formula & case & theory & remark & Frenkel–Kontorova width of a shear-type domain wall [nm] \\
\hline
parallel bilayer WSe2 on the sliding pathway with initial state AbA BcB and final state AbA CaC & under -1% biaxial strain, stacking listed bottom to top, anions in uppercase & r2SCAN+rVV10 & this method missed its lab check & 4.64 \\
parallel bilayer MoSe2 on the sliding pathway with initial state AbA BcB and final state AbA CaC & under -1% biaxial strain, stacking listed bottom to top, anions in uppercase & rev-vdW-DF2 & the same calculation in r2SCAN+rVV10 missed its lab check; sensitive to the choice of valence shells & 3.89 \\
an antiparallel bilayer of SnS2 sliding from AbC AcB to AbC BaC stacking & sites lettered from the bottom, anions in capitals & r2SCAN+rVV10 & this method missed its lab check & 3.88 \\
AP-stacked bilayer PtS2 along the sliding path from AbC AcB to AbC BaC & under 8 GPa of vertical compressive stress, atomic planes lettered upward, capitals mark anions & optB86b-vdW & the same calculation in r2SCAN+rVV10 missed its lab check; sensitive to the choice of valence shells & 1.65 \\
parallel bilayer MoS2 on the sliding pathway with initial state AbA BcB and final state AbA CaC & under -1% biaxial strain, stacking listed bottom to top, anions in uppercase & optB86b-vdW & the same calculation in r2SCAN+rVV10 missed its lab check; sensitive to the choice of valence shells & 4.10 \\
parallel InSe bilayer along the AbbA BccB → AbbA CaaC sliding path & under 4 GPa of vertical compressive stress, atomic planes lettered upward, capitals mark anions & DFT (LDA) & the same calculation in r2SCAN+rVV10 missed its lab check & 1.80 \\
AP-stacked bilayer SnSe2 along the sliding path from AbC AcB to AbC BaC & under 8 GPa of vertical compressive stress, atomic planes lettered upward, capitals mark anions & r2SCAN+rVV10 & this method missed its lab check & 1.62 \\
α-In2Se3/α-In2Se3 bilayer (top layer fourfold side up, bottom layer fourfold side down) undergoing interlayer translation from AbBcA BaCcB to AbBcA CbAaC & under 0.5 GPa of vertical compressive stress, atomic planes lettered upward, capitals mark anions & rev-vdW-DF2 & the same calculation in r2SCAN+rVV10 missed its lab check; a layer's own planes slip at some shifts, so it may keep its form only by symmetry; sensitive to the choice of valence shells & 2.87 \\
parallel H-MoTe2 bilayer switching from AbA BcB to AbA CaC stacking by interlayer sliding & under +2% biaxial strain, stacking listed bottom to top, anions in uppercase & DFT (LDA) & the same calculation in r2SCAN+rVV10 missed its lab check & 2.73 \\
R-type BN bilayer whose stacking order changes from Ab Bc to Ab Ca as one layer slides over the other & under 2 GPa of vertical compressive stress, atomic planes lettered upward, capitals mark anions & rev-vdW-DF2 & the same calculation in r2SCAN+rVV10 missed its lab check; sensitive to the choice of valence shells & 5.50 \\
an antiparallel bilayer of HfS2 sliding from AbC AcB to AbC BaC stacking & at +2% biaxial strain, sites lettered from the bottom, anions in capitals & optB86b-vdW & the same calculation in r2SCAN+rVV10 missed its lab check; sensitive to the choice of valence shells & 4.67 \\